YMn3Ge2 in C2/m / r²SCAN / average QTAIM charge of Y 1.68 e / average QTAIM charge of Mn 0.28 e / average QTAIM charge of Ge -1.27 e
trigonal RbSbTeO$_{6}$ in P312 / r²SCAN / average QTAIM charge of Rb 0.91 e / average QTAIM charge of Sb 3.04 e / average QTAIM charge of Te 3.39 e / average QTAIM charge of O -1.22 e
triclinic HgBiN in P-1 / r2SCAN+rVV10 / average QTAIM charge of Bi 0.14 e / average QTAIM charge of Hg -0.11 e / average QTAIM charge of N -0.03 e
monoclinic Ni$_{6}$Fe$_{5}$V in C2/m / r²SCAN / average QTAIM charge of V 1.03 e / average QTAIM charge of Fe 0.27 e / average QTAIM charge of Ni -0.40 e
monoclinic VNaF$_{4}$ in P2$_{1}$/c / r2SCAN+U / average QTAIM charge of Na 0.91 e / average QTAIM charge of V 2.13 e / average QTAIM charge of F -0.76 e
orthorhombic SrTaO$_{2}$N (strontium tantalum oxynitride) in Ama2 / r²SCAN / average QTAIM charge of Sr 1.60 e / average QTAIM charge of Ta 2.83 e / average QTAIM charge of O -1.38 e / average QTAIM charge of N -1.67 e
Zr3Ni2IrAl3 in P-62m / r²SCAN / average QTAIM charge of Zr 1.54 e / average QTAIM charge of Ni -2.30 e / average QTAIM charge of Ir -3.94 e / average QTAIM charge of Al 1.31 e
monoclinic Ni$_{4}$ZrHf$_{2}$As$_{4}$ in Pm / r²SCAN / average QTAIM charge of Hf 1.65 e / average QTAIM charge of Zr 1.60 e / average QTAIM charge of Ni -0.22 e / average QTAIM charge of As -1.01 e
orthorhombic AlGa$_{2}$Mg$_{8}$ in Immm / r²SCAN / average QTAIM charge of Mg 1.36 e / average QTAIM charge of Ga -3.38 e / average QTAIM charge of Al -4.14 e
trigonal Pt$_{6}$BaB$_{4}$ in P-3m1 / r²SCAN / average QTAIM charge of Ba 1.45 e / average QTAIM charge of Pt -0.40 e / average QTAIM charge of B 0.23 e
Ba2CoRhO6 in I4/mmm / r2SCAN+U / average QTAIM charge of Ba 1.60 e / average QTAIM charge of Co 1.68 e / average QTAIM charge of Rh 1.79 e / average QTAIM charge of O -1.11 e
tetragonal NbHfBiO$_{6}$ in P4$_{2}$nm / r²SCAN / average QTAIM charge of Bi 2.03 e / average QTAIM charge of Hf 2.74 e / average QTAIM charge of Nb 2.89 e / average QTAIM charge of O -1.28 e
LaScZn10 in Pmmm / r²SCAN / average QTAIM charge of La 1.39 e / average QTAIM charge of Sc 1.53 e / average QTAIM charge of Zn -0.29 e
orthorhombic V$_{2}$Hg$_{2}$O$_{7}$ in Pnma / r²SCAN / average QTAIM charge of Hg 1.15 e / average QTAIM charge of V 2.30 e / average QTAIM charge of O -0.99 e
alpha-SrCN2 in Pnma / r²SCAN / average QTAIM charge of Sr 1.63 e / average QTAIM charge of C 1.68 e / average QTAIM charge of N -1.65 e
ZrH2Cl6 in C2/c / r2SCAN+rVV10 / average QTAIM charge of Zr 2.42 e / average QTAIM charge of H 0.36 e / average QTAIM charge of Cl -0.52 e
SrMn5Cl12 in C2/m / r2SCAN+U+rVV10 / average QTAIM charge of Sr 1.61 e / average QTAIM charge of Mn 1.45 e / average QTAIM charge of Cl -0.74 e
Nb4NiInC2 in P-6m2 / r²SCAN / average QTAIM charge of Nb 1.29 e / average QTAIM charge of Ni -0.94 e / average QTAIM charge of In -0.50 e / average QTAIM charge of C -1.87 e
tetragonal Pd$_{9}$Fe$_{2}$Hf in P4/mmm / r²SCAN / average QTAIM charge of Hf 1.86 e / average QTAIM charge of Fe 0.84 e / average QTAIM charge of Pd -0.39 e
Li2CaThTe4 in P2/m / r2SCAN+rVV10 / average QTAIM charge of Li 0.91 e / average QTAIM charge of Ca 1.46 e / average QTAIM charge of Th 2.06 e / average QTAIM charge of Te -1.33 e
orthorhombic Pt$_{6}$Rh$_{5}$Fe in Immm / r²SCAN / average QTAIM charge of Fe 0.96 e / average QTAIM charge of Rh 0.15 e / average QTAIM charge of Pt -0.28 e
rhombohedral GaZnPS in R3m / r²SCAN / average QTAIM charge of Zn 0.88 e / average QTAIM charge of Ga 1.00 e / average QTAIM charge of P -0.91 e / average QTAIM charge of S -0.97 e
monoclinic Mn$_{3}$Co$_{5}$O$_{16}$ in Cm / r2SCAN+U / average QTAIM charge of Co 1.68 e / average QTAIM charge of Mn 2.00 e / average QTAIM charge of O -0.90 e
LaCu2In5 in Immm / r²SCAN / average QTAIM charge of La 1.47 e / average QTAIM charge of Cu -0.50 e / average QTAIM charge of In -0.09 e